{"formula": "trigonal Mn1 O6 Pu1 Sr1", "sg": "No. 163", "xc": "r2SCAN+U", "mean Sr Bader volume [Å3]": 17.7, "mean Mn Bader volume [Å3]": 6.7, "mean Pu Bader volume [Å3]": 14.2, "mean O Bader volume [Å3]": 15.0}
{"formula": "Ac6CdGe2S14", "sg": "P3", "xc": "r2SCAN+rVV10", "mean Cd Bader volume [Å3]": 16.7, "mean Ac Bader volume [Å3]": 24.0, "mean Ge Bader volume [Å3]": 12.2, "mean S Bader volume [Å3]": 28.8}
{"formula": "tetragonal Br5 Ho4 Ru1", "sg": "No. 134", "xc": "r2SCAN+rVV10", "VB1–VB2 splitting [eV]": 0.01}
{"formula": "rhombohedral Na1 Pm1 Te2", "sg": "No. 166", "xc": "HSE", "remark": "4f levels left out", "calculated band-gap energy [eV]": 1.7}
{"formula": "monoclinic Hf2 Mg1 Rb2 Se6", "sg": "No. 12", "xc": "r2SCAN+rVV10", "mean Rb Bader volume [Å3]": 28.3, "mean Mg Bader volume [Å3]": 6.1, "mean Hf Bader volume [Å3]": 13.2, "mean Se Bader volume [Å3]": 35.9}
{"formula": "monoclinic Mn1 Ni1 Se3 Tl1", "sg": "No. 11", "xc": "r²SCAN", "total magnetic moment per atom [μB per atom]": 0.4}
{"formula": "orthorhombic ordered LaSb₀.₇₅As₀.₂₅", "sg": "No. 65", "xc": "r2SCAN+rVV10", "shortest La–As distance [angstrom]": 3.16, "shortest La–Sb distance [angstrom]": 3.22}
{"formula": "monoclinic Bi1 Nb1 O4", "sg": "No. 15", "xc": "r2SCAN shifted to the HSE06 gap", "long-wavelength refractive index": 2.27, "electronic dielectric constant": 5.17, "index of refraction n for 589 nm light": 2.37, "birefringence Δn at long wavelengths": 0.367, "birefringence at 589 nm": 0.417, "Abbe number V_d": 17}
{"formula": "monoclinic In1 Nb1 O12 P2 S1", "sg": "No. 9", "xc": "r²SCAN", "effective mass of holes in the c direction [mₑ]": 9.8}
{"formula": "triclinic C₁₁H₁₂N₄S₂", "sg": "No. 2", "xc": "HSE", "calculated minimum direct band gap [eV]": 2.91, "calculated band-gap energy (incl. SOC) [eV]": 2.81}
{"formula": "RbMn3O6", "sg": "C2/m", "xc": "HSE", "maximum absolute site-projected moment within Mn spheres [Bohr magnetons]": 3.36}
{"formula": "Ca3Ga2Si", "sg": "Pnma", "xc": "r²SCAN", "formation energy [eV/atom]": -0.5}
{"formula": "NbPdSi", "sg": "Pnma", "xc": "r²SCAN", "ε_1 at 633 nm": 6.5, "imaginary part of the dielectric constant at a wavelength of 633 nm": 23}
{"formula": "tetragonal ordered PtCd₀.₅Zn₀.₅", "sg": "No. 123", "xc": "r²SCAN", "calculated band-gap energy [eV]": 0.0}
{"formula": "Ba2GaTeS5", "sg": "Cmc21", "xc": "r2SCAN+rVV10", "ω_p [eV]": 2.00, "√⟨v_F²⟩ [×10⁵ m/s]": 8.72, "figure of merit ρ_0λ [×10⁻¹⁶ Ω m²]": 107, "lowest Drude plasma frequency [eV]": 0.01, "largest principal plasma frequency [eV]": 3.46, "resistivity scaling figure of merit ρλ for the best axis [×10⁻¹⁶ Ω m²]": 35.7}
{"formula": "La2Ni4Ge3P", "sg": "P4mm", "xc": "r²SCAN", "bulk modulus B_0 [GPa]": 114}